## calcium yttrium bismuth telluride Ca3Y3Bi2Te4 (P-3m1)
rev-vdW-DF2 results
crystal density: 5.88 g cm⁻³
energy above the lowest-energy combination of other phases: 4 meV/atom
total density of states (TDOS) at EF: 0.21 per eV per atom

## Fe5Ge2Te2 (P-3m1)
r²SCAN results
mean atomic volume: 17.7 A^3/atom

## Sc2SnS4 (Pnma), (101) surface
r²SCAN results
specific surface energy: 0.63 J/m²

## D03 LaMg3
linear response in r²SCAN results
EPC constant λ calculated with r2SCAN: 0.29

## lead hafnium titanium oxide Pb4HfTiO8 (P-4b2)
r²SCAN with independent particles and HSE06's gap, at 589 nm results
birefringence Δn at 589 nm for a photon energy below the direct gap: 0.039
refractive index at 589 nm (for photon energies below the direct gap): 2.37

## mercury hafnium vanadium oxide HgHfV2O8 (I-4)
r²SCAN+U results
mean atomic volume: 11.2 A^3/atom

## wurtzite lanthanum nitride
r²SCAN results
modulus of rigidity: 21 GPa
Young's modulus E: 58 GPa

## Cs2SnH2F4 (I4/mmm)
r²SCAN+rVV10 results
theoretical bandgap: 5.49 eV